With PBEsol ΔSCF on HSE06 geometries, we obtain for a Si atom (bonded to 2 H at 1.48 to 1.49 Å, 1 O at 1.64 Å and 1 Ge at 2.38 Å; bonded to the added H; 0.2 Å into the amorphous SiO2 from the Si0.75Ge0.25/SiO2 interface at the channel's lower face) at interstitial H (charge 0; spin moment 1 μB; 1.4 Å into the amorphous SiO2 from the Si0.75Ge0.25/SiO2 interface at the channel's lower face) in a stack of HfO2/SiO2 on Si0.75Ge0.25(001) pseudomorphically strained to Si (remark: atoms' shifts narrowly missed their lab check; one small model of the interface; the alloy is an ordered stand-in; the mean of any spin-split line; the frozen core made Si's shifts 12% too large in test molecules; includes this model's interface dipole) a shift in the silicon 2p core-electron binding energy from its mean inside the pristine Si0.75Ge0.25 of 1.01 eV.
With DFT-HSE06, we obtain for a V_Si-3H complex near the Si3N4/Si(001) interface (at a depth of 1.2 Å in the Si from interface 1) (remark: one site in one model; includes a wider rearrangement of the stack; its rebonding leaves an atom further out short of a bond; a nearby site is lower; a lower state of another sort isn't counted; its depth differs with its charge; not checked against measurements) a binding energy (positive if bound) relative to 3 separate atoms of interstitial H 8.5 Å into the Si (Fermi level at the VBM of Si) of 3.98 eV.
With DFT-PBEsol, we obtain for the band of the Si-O stretch of OH bonded to Si (one mode per cell) at the reacting site after the step O-HfCl(OH)2* + H2O → O-Hf(OH)3* + HCl (earlier: HfCl4 binds at O-H and loses Cl as HCl, then H2O replaces the grafted group's Cl with OH, releasing HCl (twice)) on α-cristobalite SiO2(101) with 4.9 single silanols per nm² (1.6 nm² cell) (remark: such values missed their lab check in r2SCAN+rVV10; the product may have lower forms) a harmonic frequency ω of 943 1/cm.
Calculations on As-doped γ-InSe (space group R3m), 3.12% As on the Se sublattice, 5.3×10²⁰ cm⁻³ (bulk layered crystal, periodic neutral dopants, site beside 3 In (lower half of its layer, along z), undoped r2SCAN+rVV10 lattice, site symmetry 3m, no SOC) with LAK on r²SCAN+rVV10 geometries (remark: not checked against measurements; another form is close in energy, and other methods may prefer it) yield a hole–dopant scattering potential (rms matrix element × cell volume) for states 0.52 Å⁻¹ apart and 0.36 eV from the band edge of 240 eV Å³.
With a mean-field microkinetic model on r²SCAN+rVV10//rev-vdW-DF2 (worse than guessing on published processes), we obtain for thermal ALD of Ru on Ru(0001) from Ru(Me-amd)2(CO)2, then AlH3(N(CH3)3) (doses: 10 Pa for 2 s then 100 Pa for 10 s, with 5 s purges, Me-amd: N,N'-dimethylacetamidinate) (remark: this model missed its lab check; the precursor already loosens a ligand as it lands; the model has no sink for the precursor's carbon, so any that stays limits growth; the cycles deposit an excess of the co-reactant's metal, off the film's composition, with solid AlN favoured; the co-reactant alone keeps depositing its own metal) a net Ru deposition per ALD cycle at 400 °C of 0.65 atoms/nm².
With r²SCAN on r²SCAN+rVV10 geometries, we obtain for one H2O molecule in amorphous phase of TiSi2O6 (at one cell's bottleneck, in a ring of 5 Ti, 7 Si and 12 O atoms, centred 1.82 Å from the nearest atom of the undisturbed glass, closest contact H to O 2.02 Å) (remark: not checked against measurements; a learned potential made the glass; one of the path's saddles is unconfirmed, so the barrier may be too low; a lower path may be missing) a permeation activation energy EP (maximum along the most favorable pathway through the glass, measured from the free gas) of 0.04 eV and a diffusion energy barrier ΔE_diff (top of the easiest pathway through the glass, with the lowest-energy site as zero) of 0.92 eV.
With DFT-r2SCAN, we obtain for InAlP2 in the P-4m2 structure with 6.25% substitution of Al by Be (6.8×10²⁰ cm⁻³) (ordered alloy, periodically repeated neutral dopants, lattice constants fixed at the undoped r2SCAN values, no SOC) (remark: not checked against measurements) a ratio of doped to pristine band group velocity at the Fermi level, with supercell folding corrected for of 0.98, a Bloch character of the unfolded band at the Fermi energy of 97 %, a Be character of the band at the Fermi surface of 0.6 % and a pre-doping band weight on the replaced atom at EF of 0.3 %.
Calculations on a lithium atom occupying a gallium lattice site paired with a magnesium atom occupying a gallium lattice site in GaN (total magnetic moment 1 μB for q = 0 and 2 μB for q = -1, metastable configuration at q = 0) with HISS (remark: may be a broken-symmetry spin state; such barriers missed their lab check, and real ones can be far lower) yield a classical h⁺ capture barrier (CCD curve crossing, q_initial = -1) of 0.00 eV and a non-radiative hole-capture barrier by Marcus theory, starting from charge state -1 of 0.00 eV.
Calculations on Rh(hfac)(CO)2* → Rh(hfac)(CO)* + CO* on Rh(111) + 11.4 Al/nm² (1.57 nm² cell, hfac: hexafluoroacetylacetonate) with harmonic transition-state theory on rev-vdW-DF2 (remark: this method missed its lab check on clean surfaces' barriers; the layer has a lower arrangement that the search missed; the surface itself rearranges; the search may have missed a lower arrangement of the layer; may be too fast, as any rise to the separated fragments isn't counted) yield a log₁₀ of the surface reaction probability per collision from the gas phase at 300 °C of 0.0.
Calculations on the reaction CH3(g) + H* → CH4(g) (abstraction by a radical) at a surface Ge atom on (2×1) phase of H-covered Ge(001) (2.56 nm² slab cell) with HSE06-D3(BJ)//r²SCAN+rVV10 with a ωB97M-V cluster correction (remark: not checked against measurements) yield an adsorption energy before reaction (negative if bound) of -0.17 eV, an energy of reaction between isolated reactants and isolated products of -1.62 eV, a pre-desorption reaction energy, from separated reactants to adsorbed products of -1.77 eV and an energy needed to release the adsorbed product into the gas phase of 0.15 eV.
Calculations on a missing Ge atom close to the Al2O3/Ge(001) heterointerface (at a depth of 3.3 Å in the Ge from interface 1, between its upper (001) surface and Al2O3, site bound to 4 Ge) with TASK (remark: one site in one model; not converged with the cell's size; the same calculation in HSE06 missed its lab check) yield a thermodynamic transition level ε(-2/-3) relative to the Ge valence band maximum of 0.69 eV.
With rev-vdW-DF2//r²SCAN+rVV10, we obtain for the reaction O-H* + AlMe2(OiPr) → O-AlMe(OiPr)* + CH4 (first ligand exchange) on (OH + H)/Si(100)-(2×1) at one pair per dimer with all OH along the same edge of the row (periodic cell with a 1.18 nm² cross section) (remark: r2SCAN+rVV10 missed its lab check on barriers) a transition-state energy above the adsorbed reactants of 0.74 eV, a transition-state energy relative to the separated reactants of -0.89 eV and a back-reaction barrier from the surface-bound products of 1.37 eV.
Calculations on one Ne atom in amorphous phase of GeSe2 (lowest-energy site in one cell, centered 3.58 Å from the nearest atom of the pristine glass, shortest contact Ne–Se 3.58 Å) with r²SCAN on r²SCAN+rVV10 geometries (remark: not checked against measurements; a learned potential made the glass) yield an energy of solution from the gas phase (negative if energetically favourable) of -0.05 eV.
Calculations on an isolated Zr adatom on single-layer MoTe2 with HSE06+D3(BJ)//r²SCAN+rVV10 (remark: the same calculation in r2SCAN+rVV10 missed its lab check on metal adatoms) yield an E_ads (vs. isolated atom, negative = bound) of -2.686 eV.
With HISS + transition-state theory with r²SCAN prefactors, we obtain for H interstitial in amorphous In-Ga-Zn-O (In:Ga:Zn = 5:1:3) (168-atom supercell, sample 2) (remark: a learned potential made the glass; the activation energy is too high, to judge by measurements) an Arrhenius activation energy of the defect diffusivity (q = +1, 100–400 °C) of 1.54 eV and a lg(D0 / cm² s⁻¹), charge state +1, Arrhenius fit over 100–400 °C of -0.9.
With DFT-HSE06, we obtain for an As vacancy near the interface of pseudomorphic In0.5Ga0.5As on InP(001) (0.8 Å into the In0.5Ga0.5As from interface 1, at a site bonded to 1 Ga + 3 In) (remark: one site in one model; one charge is only metastable; this method missed its lab check) an energy of the +3/+2 transition level relative to the valence-band edge of In0.5Ga0.5As of -0.04 eV, a trap level (+3/+2) below EC of In0.5Ga0.5As of 0.55 eV, an energy of the +3/+2 transition level relative to the valence-band edge of InP of 0.43 eV, a trap level (+3/+2) below EC of InP of 0.89 eV, an energy of the +3/+1 transition level relative to the valence-band edge of In0.5Ga0.5As of -0.27 eV and a trap level (+3/+1) below EC of In0.5Ga0.5As of 0.78 eV.
With r²SCAN+rVV10, we obtain for the band of the umbrella of CH3 bonded to Si (3 modes per cell) at the reacting site after the step O-H* + SiMe3(NMe2) → O-SiMe3* + HNMe2 on hydroxylated bixbyite-type Y2O3(111) (3.1 bridging OH nm⁻²) (lateral cell size 1.9 nm²) (remark: not checked against measurements; the product may have lower forms) an IR intensity per cell with the field normal to the surface of 22 km/mol.
Calculations on Sn on Ge's site next to interstitial H in zinc-blende SiGe (F-43m) (an ordered alloy, charge 0, spin 1/2, about C3v symmetry, nucleus: Ge with 4 Si at 2.40 Å, 4.04 Å from the atom with the most spin, mean of 3 alike) with PBEsol on HSE06 geometries (remark: this charge is never the stable one; sensitive to the k-mesh; rough, as it's sensitive to the k-mesh; the isotropic part lacks core polarization) yield an isotropic component of the germanium-73 hyperfine tensor of -1.86 MHz and a ⁷³Ge dipolar hyperfine constant T (A∥ = a_iso + 2T) of -1.20 MHz.
With binary-encounter-Bethe (BEB) theory on G0W0 levels//ωB97X-D3(BJ), we obtain for gaseous AlCl(PH3) (name: chloro(phosphine)aluminium) (remark: not checked against measurements) an electron-impact ionisation rate coefficient for Maxwellian electrons at kT = 2 eV of 7.2e-16 m³/s, an electron-impact ionisation rate coefficient for Maxwellian electrons at kT = 3 eV of 4.8e-15 m³/s, an electron-impact ionisation rate coefficient for Maxwellian electrons at kT = 5 eV of 2.6e-14 m³/s and an electron-impact ionisation rate coefficient for Maxwellian electrons at kT = 10 eV of 1.1e-13 m³/s.
Calculations on Be on Ge's site in Ge4Se3S (P-1) (an ordered alloy, on the 2i site with 1 S + 2 Se neighbours at a mean 2.53 Å, in the growth that favours it most, with chemical potentials relative to the elements of -1.87 eV for Be and 0 eV for Ge) with r²SCAN+rVV10 with HSE06 band edges (remark: a lower state may be missing; not checked against measurements) yield a formation energy in the 0 charge state with the Fermi level at the valence band maximum of 1.21 eV, a formation energy in the -2 charge state with the Fermi level at the valence band maximum of 4.15 eV and a formation energy ΔEf with the Fermi level at the center of the bandgap of 1.21 eV.
Calculations on an ordered monolayer of the thiol C18H38S (R-SH → RS* + H*, R = octadecyl, H* on a surface anion) on pristine RuO2(110) (areal density 5.1 nm⁻², 2-molecule supercell) with rev-vdW-DF2 (remark: this kind of calculation missed its lab check; r2SCAN+rVV10's magnetism here may be an artefact; such tilts were far too large; without spin, though the layer may be magnetic) yield an avg. tail tilt vs. surface normal of 19 deg.
Calculations on a bismuth atom occupying a gallium lattice site in luzonite Ga0.75Al0.25As (P-43m, no. 215) (alloy with an ordered atomic arrangement) with DFT-HSE06 yield a most positive stable charge state of 2 e and a q_min (lowest stable charge state) of 0.00 e.
Calculations on H_ad–Y_Mo complex, free-standing 2H-phase MoS2 single layer with r²SCAN+rVV10 with spin–orbit coupling (remark: the same atoms are lower as another defect; such values missed their lab check) yield a transition level ε(+/0) measured from the VBM of -0.12 eV, a transition level ε(+/0) measured down from the CBM of 1.85 eV, a charge-state transition energy E(+1/0) on the absolute vacuum scale of -6.25 eV, a transition level ε(0/-) measured from the VBM of 0.81 eV, a transition level ε(0/-) measured down from the CBM of 0.91 eV and a charge-state transition energy E(0/-1) on the absolute vacuum scale of -5.31 eV.
Calculations on an O atom (bonded to 3 Ga; 3.84 Å from the defect) at interstitial H (charge -1; as H on metal; nearest metals Ga at 1.5 Å, Ga at 2.6 Å, Ga at 2.6 Å, Ga at 2.7 Å and Ga at 3.4 Å) in Ga2O3 (amorphous) with HSE06 on r²SCAN geometries (remark: such values missed their lab check; a learned potential made the glass; usually not the lowest form at this charge) yield a C_Q(¹⁷O) of 6.02 MHz.